DFT results

## HfO2 in Pca21, Ti on Hf's site next to Zr on Hf's site, charge +1, spin 1/2, about C1 symmetry, nucleus: O with 1 Ti at 1.88 Å, 1 Hf at 2.22 Å and 1 Zr at 2.51 Å, 2.3 Å from the atom with the most spin
DD-PBE0 on HSE06 geometries results
remark: a lower, rearranged state exists; the electron may be partly the host's own
isotropic ¹⁷O hyperfine coupling a: -39.2 MHz
axial ¹⁷O hyperfine coupling b (A∥ = a + 2b): -54.5 MHz
quadrupole coupling eQVzz/h of ¹⁷O: -5.19 MHz
net spin on the atom (in its Voronoi cell): 0.342 electrons